HfZr2PtSe8 [P2/m] by LDA (remark: doubtful: the gap is so narrow that the bands may be inverted) -> hole conductivity effective mass (directional harmonic mean) 0.244 mₑ
RbY₂TlSe₄ [P6̄m2], (112̄0) in-plane biaxial strain of +1% by SG4 -> hole conductivity effective mass (directional harmonic mean) 0.582 mₑ, E_strain 1.340 meV per atom, ⟨σ∥⟩ (tension positive) 0.783 GPa
WO3 [P4/nmm] by GLLB-SC (remark: doubtful) -> hole conductivity effective mass (directional harmonic mean) 1.212 mₑ
CFN [Imm2] by r2SCAN+D3(BJ) (remark: doubtful) -> hole conductivity effective mass (directional harmonic mean) 4.096 mₑ
Pb4MgS3Se2 [I4mm] by r2SCAN -> hole conductivity effective mass (directional harmonic mean) 0.291 mₑ
Ba₂SrMgS₄ [P2/m] by PBEsol -> hole conductivity effective mass (directional harmonic mean) 0.506 mₑ, Voigt–Reuss–Hill shear modulus 27.08 GPa, isotropic Young's modulus in the Voigt–Reuss–Hill (VRH) scheme 69.29 GPa, ν_VRH 0.280, aggregate compressional wave velocity VP 4.702 km/s
CISb [Pmmn] by rev-vdW-DF2 -> hole conductivity effective mass (directional harmonic mean) 1.012 mₑ
K₂LiAlH₆ [Fm3̄m] by PBEsol -> hole conductivity effective mass (directional harmonic mean) 0.563 mₑ, median optical transition energy 6.446 eV
Ba₂CdO₃ [Pnma] by PBEsol -> hole conductivity effective mass (directional harmonic mean) 1.817 mₑ
Cu₃AgNb₄O₁₂ [P1], at a pressure of 5 GPa by r2SCAN (remark: doubtful) -> hole conductivity effective mass (directional harmonic mean) 2.493 mₑ
NaMgSbI₆ [P312] by AM05 -> hole conductivity effective mass (directional harmonic mean) 1.211 mₑ
B₂PAs [I4̄2d], +0.8% uniaxial strain parallel to [001] by PBEsol -> hole conductivity effective mass (directional harmonic mean) 0.263 mₑ, E_strain 0.604 meV per atom, uniaxial stress σ (positive in tension) 2.242 GPa
C₄H₁₀NO₅Re [Pca2₁], at a pressure of 2 GPa by r2SCAN (remark: doubtful) -> hole conductivity effective mass (directional harmonic mean) 5.460 mₑ
C₁₀H₁₀Br₆IN₂P [C2/m] by r2SCAN+D4 (remark: doubtful) -> hole conductivity effective mass (directional harmonic mean) 1.411 mₑ
C16H11ClO [P1] by r2SCAN+D3(BJ) -> hole conductivity effective mass (directional harmonic mean) 2.604 mₑ
CsRbSb₂O₅ [P1] by WC (remark: doubtful) -> hole conductivity effective mass (directional harmonic mean) 4.088 mₑ